Calculated properties

## non-crystalline InGaZnO4, O atom (neighbours Ga at 1.83 Å (which has 4 O), Ga at 1.90 Å (3 O), In at 2.27 Å (6 O); 4.88 Å from the defect) at an O vacancy holding one H (charge 0; as H on metal; the missing O was bonded to 2 Ga and 1 Zn; nearest metals Ga at 1.9 Å, Zn at 2.5 Å, Ga at 2.9 Å, Ga at 3.0 Å and In at 3.6 Å)
LAK on r2SCAN geometries results
remark: not checked against measurements; a learned potential made the glass; this form is never the stable one in HSE06
¹⁷O Fermi contact term: -29.6 MHz
smallest-magnitude principal component of the oxygen-17 hyperfine interaction: -18.1 MHz
principal ¹⁷O hyperfine coupling constant of intermediate magnitude: -18.4 MHz
¹⁷O hyperfine coupling A_zz (largest-magnitude principal value): -52.5 MHz